DFT results

Q: What does r2SCAN+rVV10 with HSE06 band edges give for the Fm3̄m Ag(110)/P6₃/mmc MnTe(0001) interface (remark: this method failed a lab check: a barrier's change between two metals on one substrate)?
A: The electron barrier is 0.95 eV and the hole barrier is 0.12 eV.

Q: What does r2SCAN+rVV10 with HSE06 band edges give for the Fm3̄m PrH₂(111)/P2₁3 RuSi(100) interface (remark: this method failed a lab check: a barrier's change between two metals on one substrate; 4f levels left out)?
A: The electron barrier is 0.44 eV and the hole barrier is 0.26 eV.

Q: What does r2SCAN with HSE06 band edges give for a Ta₂AlC contact to AlN(101̄0) (remark: this method failed its lab check)?
A: The electron barrier is 2.61 eV and the hole barrier is 3.00 eV.

Q: What does r2SCAN+rVV10 with HSE06 band edges give for the X1 oxyorthosilicate-structured La₂SiO₅(1̄01)/Mg(0001) interface?
A: The electron barrier is 1.65 eV.

Q: What does HSE give for Si(001)/CoSi₂(001) heterointerface of the sevenfold type with Ga atoms occupying Si sites (areal density 1.69 × 10¹⁴ cm⁻²) (remark: another sort of site lies lower; a nearly equal site gives another shift; an idealized interface; the same calculation in r2SCAN failed its lab check)?
A: The electron barrier is 0.91 eV and the hole barrier is 0.24 eV.

Task: estimate the r2SCAN+rVV10 with HSE06 band edges result for the TiO₂(101) (anatase type)/Pt₃Sn(111) interface.
Answer: electron barrier 0.43 eV

Task: estimate the r2SCAN with HSE06 band edges result for an YC₂ contact to 3C-SiC(001) (remark: this method failed its lab check).
Answer: electron barrier 0.55 eV and hole barrier 1.67 eV

Task: estimate the r2SCAN+rVV10 with HSE06 band edges result for monolayer MoSSe (Se side down) on TiC(100) (remark: this method failed a lab check: a barrier's change between two contacts, against spectra).
Answer: electron barrier 0.93 eV and hole barrier 1.017 eV

Q: What does r2SCAN+rVV10 with HSE06 band edges give for the I4/mmm MoSi₂(101)/C2/m SrBi₂O₄(100) interface (remark: this method failed a lab check: a barrier's change between two metals on one substrate)?
A: The electron barrier is 0.95 eV and the hole barrier is 2.58 eV.

Task: estimate the r2SCAN+rVV10 with HSE06 band edges result for the Pm3̄m ThTe(110)/C2/c V₂Se₉(110) interface (remark: this method failed a lab check: a barrier's change between two metals on one substrate).
Answer: electron barrier 0.57 eV and hole barrier 0.96 eV

Task: estimate the r2SCAN+rVV10 with HSE06 band edges result for the X1 oxyorthosilicate-structured La₂SiO₅(100)/Re(0001) interface.
Answer: electron barrier 2.50 eV

Q: What does r2SCAN with HSE06 band edges give for a Pt₃Si contact to c-BN(001) (remark: this method failed its lab check)?
A: The electron barrier is 3.20 eV and the hole barrier is 2.58 eV.